Q: What does DFT-r2SCAN give for orthorhombic HfCoSi in Pnma ([001], [100] shear strain component = +3.6%)?
A: The average nearest-neighbor distance ⟨d<sub>NN</sub>⟩ is 2.435 Å, the shortest Co–neighbor distance in the first coordination shell is 2.311 Å and the d<sub>max</sub> from Co to its first coordination shell is 2.474 Å.

Q: What does SevenNet-l3i5 (machine-learned potential) give for hexagonal CsHgNO<sub>3</sub>Cl<sub>2</sub> in P6<sub>3</sub>/mmc?
A: The V/N is 23.3 Å³ per atom.

Task: estimate the DFT (LDA) result for cubic cesium hexafluorovanadate(V) in F-43m.
Answer: theoretical energy band gap 3.50 eV

Task: estimate the DFT-PBEsol result for hexagonal Y<sub>8</sub>Fe in P-62m.
Answer: DOS within ~0.2 eV of E<sub>F</sub> 1.375 states/eV per atom, spin polarisation near the Fermi level -2.44 % and largest local spin magnetic moment μ<sub>spin</sub> 1.184 μ_B

Task: estimate the EAM (force field) result for cubic Pt<sub>7</sub>Pb in Fm-3m ((110) plane strained biaxially by -2%).
Answer: strain energy per atom 1.443 meV per atom and average in-plane stress (tensile positive) -0.503 GPa

Task: estimate the PBEsol+SOC result for Ti2Mn4Al3 in P-3m1.
Answer: magnetic moment 0.33 Bohr magnetons per atom

Task: estimate the DD-RSH-CAM result for cubic NaBaZnSb in F-43m.
Answer: theoretical minimum direct band gap 1.050 eV

Q: What does DFT-HSE06 give for triclinic Lu<sub>2</sub>ScAuO<sub>6</sub> in P-1?
A: The theoretical minimum direct band gap is 3.651 eV and the optical transition energy (median) is 9.462 eV.